First-principles data

reaction of H3PO4 with the SiF2O(SiH2O)2 ring (a cluster representing strained SiO2) in water that breaks the Si–O bond of SiF2-O, 3 further explicit waters, etchant at 1 mol/L, associative path by ωB97M-V/SMD//B3LYP-D4 (remark: this method missed its lab check) → in vacuo electronic energy contribution to the free energy of activation at 25 °C -96.8 kJ mol⁻¹, implicit-solvent correction to the activation free energy at 25 °C 78.7 kJ mol⁻¹, zero-point energy contribution to the Gibbs free energy of activation at 25 °C 6.8 kJ mol⁻¹, thermal enthalpy contribution to ΔG‡ at 25 °C -2.1 kJ mol⁻¹, contribution of the entropy of activation to ΔG‡ at 25 °C (−TΔS‡) 61.2 kJ mol⁻¹